{"formula": "Zn4Si3GeN8", "sg": "P1, #1", "xc": "DFT-LDA", "Si–neighbour distance averaged over the 4 closest atoms [Å]": 1.746}
{"formula": "CoIrSi2(001) slab", "sg": "P21, #4", "case": "13.7 Å slab", "xc": "DFT (PBE)", "remark": "doubtful: it includes the strain energy of another functional's geometry", "surface formation energy [J/m^2]": 1.45}
{"formula": "WSeTe", "sg": "P-3m1, #164", "case": "two-dimensional (2D) nanosheet, 1 ML", "xc": "r²SCAN+D3(BJ)", "remark": "doubtful", "electron affinity [eV]": 4.01}
{"formula": "Si3CGe2(100) slab", "sg": "I-4m2, #119", "case": "5.4 Å slab", "xc": "DFT (PBEsol)", "density of states within about 0.2 eV of the Fermi energy [states/eV per atom]": 0.421}
{"formula": "Sn2S3Se", "sg": "Cm, #8", "case": "two-dimensional (2D) nanosheet, 2L", "xc": "HSE06@PBE", "remark": "doubtful", "electron affinity [eV]": 4.93}
{"formula": "Ag3V(111) slab", "sg": "Pm-3m, #221", "case": "4.8 Å slab", "xc": "DFT-LDA", "work function [eV]": 4.60}
{"formula": "AlSrGe(11-20) slab", "sg": "P-6m2, #187", "case": "12.9 Å slab", "xc": "SevenNet-l3i5 (machine-learned potential)", "surface formation energy [J/m^2]": 0.63}
{"formula": "wurtzite GaAs(10-10) slab", "case": "14.1 Å slab", "xc": "DFT (PBEsol)", "ionization energy [eV]": 4.91, "measured": "GaAs (F-43m): ionisation energy = 5.47 eV (vacuum-cleaved surface)"}